First-principles data

Crystal, Symmetry, Case, Functional, Remark, Overall reaction energy per atom removed [eV]
GaF3 (01-12) facet at its site of sixfold coordination, -, "reaction Ga* + 3 F* + 2 SiCl4(g) → Ga vacancy + GaFCl2(g) + 2 SiFCl3(g) at a top Ga atom (originally bonded to 6 F), 2.01 nm² cell", HSE06-D3(BJ)//r2SCAN+rVV10, r2SCAN+rVV10 missed its lab check on which materials etch, 2.32
fluorinated In2O3(111) surface of the bixbyite phase at a F coverage of 3.4 nm⁻², -, "reaction In* + 3 F* + 2 NH3(g) → In vacancy + InF3(NH3)2(g) at a top In atom (originally bonded to 3 O and 3 F), 1.78 nm² cell", HSE06-D3(BJ)//r2SCAN+rVV10, not checked against measurements, 3.57
(100) HfF4 surface, -, "reaction Hf* + 4 F* + 2 Al(CH3)3(g) → Hf vacancy + HfF2(CH3)2(g) + 2 AlF(CH3)2(g) at a top Hf atom (originally bonded to 6 F), 1.52 nm² cell", RPBE//r2SCAN+rVV10, r2SCAN+rVV10 missed its lab check on which materials etch, 1.23
F-terminated m-ZrO2(-111) (18.0 F nm⁻²), -, "reaction Zr* + 4 F* + 4 Hhfac(g) → Zr vacancy + Zr(hfac)4(g) + 4 HF(g) at a top Zr atom (originally bonded to already come out onto the surface, 6.4 Å from its site, and has 6 F), in a rebuilt form of the surface, 1.33 nm² cell", HSE06-D3(BJ)//r2SCAN+rVV10, "r2SCAN+rVV10 missed its lab check on which materials etch; the surface has many rebuilt forms, and lower ones may exist; the surface is metastable, as it has a lower form", 2.05
(001) CuCl2 surface, -, "reaction Cu* + 2 Cl* + 2 HBr(g) → Cu vacancy + CuBr2(g) + 2 HCl(g) at a top Cu atom (originally bonded to 4 Cl), 1.67 nm² cell", r2SCAN+rVV10, this method missed its lab check on which materials etch; a lower magnetic state may exist, 3.14
ZnF2(s), P42/mnm, etch reaction ZnF2(s) + 2 CO(g) → ZnF2(CO)2(g), r2SCAN+rVV10, -, 2.27
α-AlF3(01-12) with one added AlF3 unit, -, "reaction Al* + 3 F* + 2 HI(g) → AlFI2(g) + 2 HF(g) at the added Al atom (originally bonded to 5 F), 1.92 nm² cell", rev-vdW-DF2//r2SCAN+rVV10, r2SCAN+rVV10 missed its lab check on which materials etch, 3.54
F-terminated m-ZrO2(-111) (18.0 F nm⁻²), -, "reaction Zr* + 4 F* + Sn(acac)2(g) → Zr vacancy + ZrF3(acac)(g) + SnF(acac)(g) at a top Zr atom (originally bonded to already come out onto the surface, 6.4 Å from its site, and has 6 F), in a rebuilt form of the surface, 1.33 nm² cell", HSE06-D3(BJ)//r2SCAN+rVV10, "r2SCAN+rVV10 missed its lab check on which materials etch; the surface has many rebuilt forms, and lower ones may exist; the surface is metastable, as it has a lower form", 2.00
F-terminated m-HfO2(-111) (18.3 F nm⁻²), -, "reaction Hf* + 4 F* + 4 NH3(g) → Hf vacancy + Hf(NH2)4(g) + 4 HF(g) at a top Hf atom (originally bonded to already come out onto the surface, 6.3 Å from its site, and has 6 F), in a rebuilt form of the surface, 1.31 nm² cell", rev-vdW-DF2//r2SCAN+rVV10, "r2SCAN+rVV10 missed its lab check on which materials etch; the surface has many rebuilt forms, and lower ones may exist; the surface is metastable, as it has a lower form", 7.11
fluorinated hexagonal wurtzite (P6_3mc) ZnO(10-10) with 11.9 F/nm², -, "reaction Zn* + 2 F* + HCOOH(g) → Zn vacancy + ZnF(HCOO)(g) + HF(g) at a top Zn atom (originally bonded to 4 F and 1 O), 1.34 nm² cell", RPBE//r2SCAN+rVV10, "r2SCAN+rVV10 missed its lab check on which materials etch; the surface is metastable, as it has a lower form", 1.39
LaCl3(s), P63/m, etch reaction LaCl3(s) + 2 iPrOH(g) → LaCl(OiPr)2(g) + 2 HCl(g), r2SCAN+rVV10, -, 4.51
Cu(s), Fm-3m, etch reaction Cu(s) + CH3COOH(g) → Cu(CH3COO)(g) + 0.5 H2(g), RPBE//r2SCAN+rVV10, only r2SCAN+rVV10 has a lab check's verdict, 2.42
(10-14) NiCl2 surface, -, "reaction Ni* + 2 Cl* + PMe3(g) → Ni vacancy + NiCl2(PMe3)(g) at a top Ni atom (originally bonded to 5 Cl), 1.44 nm² cell", rev-vdW-DF2//r2SCAN+rVV10, not checked against measurements; a structure isn't fully relaxed; another spin state is close in energy; its electronic state is in doubt, 0.81
InF3(s), R-3c, etch reaction InF3(s) + HCl(g) → InF2Cl(g) + HF(g), rev-vdW-DF2//r2SCAN+rVV10, only r2SCAN+rVV10 has a lab check's verdict, 2.31
(100)-oriented δ-ZnCl2 surface, -, "reaction Zn* + 2 Cl* + CH4(g) → Zn vacancy + ZnCl(CH3)(g) + HCl(g) at a top Zn atom (originally bonded to 4 Cl), 1.82 nm² cell", RPBE//r2SCAN+rVV10, r2SCAN+rVV10 missed its lab check on which materials etch, 2.44
MnCl2(s), R-3m, etch reaction MnCl2(s) + NH3(g) → MnCl2(NH3)(g), RPBE//r2SCAN+rVV10, only r2SCAN+rVV10 has a lab check's verdict, 0.09
fluorinated α-Al2O3 (0001) surface with an F coverage of 15.3 nm⁻², -, "reaction Al* + 3 F* + Al(CH3)3(g) → Al vacancy + AlF2(CH3)(g) + AlF(CH3)2(g) at a top Al atom (originally bonded to 3 O and 3 F), 1.37 nm² cell", HSE06-D3(BJ)//r2SCAN+rVV10, r2SCAN+rVV10 missed its lab check on which materials etch, 4.19
fluorinated Y2O3(111) surface of the bixbyite phase at a F coverage of 3.1 nm⁻², -, "reaction Y* + 3 F* + 3 SiCl4(g) → Y vacancy + YCl3(g) + 3 SiFCl3(g) at a top Y atom (originally bonded to 3 O and 3 F), 1.94 nm² cell", RPBE//r2SCAN+rVV10, r2SCAN+rVV10 missed its lab check on which materials etch, 4.98
LaF3(s), P-3c1, etch reaction LaF3(s) + 2 PMe3(g) → LaF3(PMe3)2(g), HSE06-D3(BJ)//r2SCAN+rVV10, only r2SCAN+rVV10 has a lab check's verdict, 2.75
YF3(010), -, "reaction Y* + 3 F* + 3 H2(g) → Y vacancy + YH3(g) + 3 HF(g) at a top Y atom (originally bonded to 8 F), 1.66 nm² cell", HSE06-D3(BJ)//r2SCAN+rVV10, r2SCAN+rVV10 missed its lab check on which materials etch, 12.93
ZrF4(s), C2/c, etch reaction ZrF4(s) + 2 THF(g) → ZrF4(THF)2(g), RPBE//r2SCAN+rVV10, only r2SCAN+rVV10 has a lab check's verdict, -0.38
MgO(100) at zero adsorbate coverage, -, "reaction Mg* + 2 HCl(g) + TMEDA(g) → Mg vacancy holding 2 H + MgCl2(TMEDA)(g) (TMEDA = tetramethylethylenediamine) at a top Mg atom (originally bonded to 5 O), 1.41 nm² cell", RPBE//r2SCAN+rVV10, not checked against measurements, -0.86
Cr2O3(s), R-3c, etch reaction 1/2 Cr2O3(s) + 3 Hacac(g) → Cr(acac)3(g) + 1.5 H2O(g), ωB97M-V//r2SCAN+rVV10, only r2SCAN+rVV10 has a lab check's verdict, -0.41
HfF4(s), C2/c, etch reaction HfF4(s) + 2 HBr(g) → HfF2Br2(g) + 2 HF(g), RPBE//r2SCAN+rVV10, only r2SCAN+rVV10 has a lab check's verdict, 0.93